Within mBJ, tetragonal tin magnesium oxide (SnMgO₂) (space group P4mm, no. 99) is found to have a theoretical E_gap of 2.58 eV. Within r2SCAN, trigonal Zr₈Mo₄CN₃ (space group P-3m1, no. 164) (at 4 GPa) is found to have a theoretical E_gap of 0.00 eV. hexagonal sodium bismuthide (space group P6₃/mmc, no. 194) was studied in PET-MAD-S 1.6 (machine-learned potential), where its volume per atom equals 29.1 Å^3/atom. Within MACE-MPA-0 (machine-learned potential), Pb2HfTiO6 (space group R3m) (remark: without LO-TO splitting) is found to have a highest optical phonon frequency at Γ of 766 cm⁻¹. trigonal Ge₁₁C (space group P3m1, no. 156) (biaxially strained by +1.6% in the (0001) plane) was studied in r2SCAN, where its theoretical E_gap equals 0.00 eV. Within SevenNet-0 (machine-learned potential), hexagonal close-packed titanium (biaxially strained by -2.4% in the (0001) plane) is found to have an E_strained − E_unstrained of 4.091 meV/atom and an average in-plane stress (tensile positive) of -1.532 GPa. Within LDA, hexagonal gadolinium silver germanide (GdAgGe) (space group P-62m, no. 189) (biaxially strained by -0.8% in the (0001) plane) is found to have a net spin moment of 2.34 μB/atom. Within r2SCAN+D3(BJ), Ga4Te2SeS (space group P3m1) is found to have a directional harmonic mean hole mass ⟨1/m_h*⟩⁻¹ of 0.210 mₑ. rhombohedral Zn₂AsI (space group R3m, no. 160) (biaxially strained by -1% in the (0001) plane) was studied in HSE06@PBE, where its theoretical E_gap equals 1.25 eV. Within HSE06@PBE, Li2NbBiO6 (space group R3) (-0.8% uniaxial strain along [1-100]) is found to have a theoretical minimum vertical band gap of 3.022 eV. Within r2SCAN, cubic cesium yttrium silver fluoride (Cs₂YAgF₆) (space group Fm-3m, no. 225) (biaxially strained by +3% in the (110) plane) is found to have a lowest ω_opt(Γ) (< 0 if imaginary) of 28.64 cm⁻¹, an orientationally averaged electronic relative permittivity ε_r,∞ of 2.366 and a polarization-averaged long-wavelength refractive index of 1.538. An isolated sheet of WSSe was studied in PET-OMAD-S (machine-learned potential), where its lowest ω_opt(Γ) (< 0 if imaginary) equals 196.2 cm⁻¹. tetragonal sodium lanthanum molybdenum oxide (NaLaMoO₅) (space group P4/nmm, no. 129) was studied in PET-MAD-S 1.6 (machine-learned potential), where its volume per atom equals 16.0 Å^3/atom. PtSe (space group Fm-3m) (on the lattice of PdSe) was studied in PBEsol, where its avg. NN distance r_NN equals 2.599 angstrom and its ⟨d_NN⟩ (Pt site, 6-fold coordination) equals 2.599 angstrom. cubic hafnia was studied in PBE, where its lowest ω_opt(Γ) (< 0 if imaginary) equals 230.9 cm⁻¹. Within PBEsol, NiAs-type MoN (space group P63/mmc) (-0.5% uniaxial strain along [0001]) is found to have a N(E) within ~0.2 eV of E_F of 0.794 states/eV per atom, a ⟨v_F⟩ of 3.701 10⁵ m/s, an E_strained − E_unstrained of 0.377 meV/atom and a uniaxial stress (tension positive) of -2.200 GPa. Y2PICl2 (space group Pmmm) was studied in BLYP (remark: doubtful: it includes the strain energy of another functional's geometry), where its E_f equals -1.61 eV per atom. Within PBE, Mg2B2O5 (space group P-1) is found to have an E_f of -2.65 eV per atom. tetragonal magnesium bismuth vanadium nitride (Mg₂BiVN₄) (space group I-4m2, no. 119) was studied in PBE, where its net spin moment equals 0.14 μB/atom. orthorhombic Ag₃Cu₃Sn₂ intermetallic (space group Pmm2, no. 25) (+3% shear, axes [010] and [001]) was studied in PBE, where its N(E) within ~0.2 eV of E_F equals 0.285 states/eV per atom, its E_strained − E_unstrained equals 1.279 meV/atom and its shearing stress (τ) equals 0.801 GPa. Within PBE, cubic mercury zinc indium oxide (HgZnIn₄O₈) (space group F-43m, no. 216) is found to have a volume per atom of 14.1 Å^3/atom. Within rev-vdW-DF2, trigonal InGa₃Se₃S (space group P3m1, no. 156) (at 1.5 GPa) is found to have a volume per atom of 24.1 Å^3/atom. trigonal ordered CdS₀.₅Se₀.₅ (space group P3m1, no. 156) was studied in LDA (remark: doubtful: it includes the strain energy of another functional's geometry), where its relative energy vs. Pmc21 ordering equals 4.459 meV/atom. tetragonal ordered InP₀.₅Sb₀.₅ (space group P4/mmm, no. 123) was studied in MS2, where its N(E) within ~0.2 eV of E_F equals 0.572 states/eV per atom and its ⟨v_F⟩ equals 7.287 10⁵ m/s. 4H-silicon carbide (space group P6₃mc, no. 186) was studied in WC, where its theoretical minimum vertical band gap equals 3.264 eV. In experiments on SiC (3C, F-43m), the smallest direct gap is 6.0 eV (298 K). tetragonal tungsten vanadium nitride (WVN₂) (space group P4/mmm, no. 123) was studied in HSEsol (remark: doubtful), where its largest on-site spin moment equals 1.716 μ_B. Within PBE+D3(BJ), hexagonal titanium molybdenum sulfide (TiMoS₄) (space group P-6m2, no. 187) (biaxially strained by +1.5% in the (0001) plane) is found to have a volume per atom of 18.2 Å^3/atom. monoclinic Pb₄Zn₂SeTe₅ (space group Pm, no. 6) ((010) biaxial strain, ε_∥ = -2.4%, ε_⊥ = 0) was studied in PBE, where its theoretical E_gap equals 0.47 eV. rhombohedral SbGa₃AlP₅ (space group R3m, no. 160) was studied in LAK, where its N(E) within ~0.2 eV of E_F equals 0.321 states/eV per atom. Within PBEsol, orthorhombic NbRhCoAg intermetallic (space group Pmmm, no. 47) (biaxially strained by +1% in the (001) plane) is found to have a N(E) within ~0.2 eV of E_F of 0.262 states/eV per atom, a ⟨v_F⟩ of 3.685 10⁵ m/s, an E_strained − E_unstrained of 2.781 meV/atom and an average in-plane stress (tensile positive) of 3.316 GPa. hexagonal aluminum nitride (space group P6₃/mmc, no. 194) (starting from the NiAs-type structure) was studied in PBE+D3(BJ) (remark: doubtful: it includes the strain energy of another functional's geometry), where its total-energy difference E − E_P63/mmc equals 166.2 meV/atom. antifluorite Rb2O (space group Fm-3m) was studied in PBE, where its compression modulus equals 23 GPa.